We ran r²SCAN on C2H7NS (space group Cc) and found that its r2SCAN gap without the coupling is 4.02 eV.